Calculations on sodium hydride (space group Fm-3m, no. 225) with HSE06@PBE yield a theoretical band-gap energy of 4.9 eV.